Simulation summary

rock-salt BaTe by PW91+SOC => calculated smallest direct gap 1.651 eV
orthorhombic F1 N1 V1 (Cmmm, #65) by PBEsol (remark: not the ground state) => volume 10.4 Å³ per atom